First-principles data

N on O's site in LaRhO3 (Pnma) was studied in r2SCAN, against HSE06's band edges, where its donor level below the CBM equals 1.35 eV, its acceptor level position above Ev equals 1.56 eV, its deepest defect level measured from the nearest band edge equals 0.79 eV, its peak position of the acceptor luminescence band equals 1.20 eV and its classical energy barrier to non-radiative capture at the defect equals 1.01 eV.

TiNb₂MoO₁₀ (P2₁) was studied in rev-vdW-DF2, where its average volume per atom equals 14 A^3/atom.

Within r2SCAN meta-GGA, PbMgTeO₆ (P321) is found to have a calculated band gap of 1.1 eV.

m-gallium monotelluride was studied in HSE06+D3, where its calculated min. direct gap equals 1.57 eV, its calculated band-gap energy (incl. SOC) equals 1.46 eV, its ρ_calc equals 5.74 g/cc and its energy above the convex hull of competing phases equals -67 meV per atom. In the lab, it shows a band gap of 1.8 eV (layered, 0 K) and a density of 5.44 g/cm³ (monoclinic).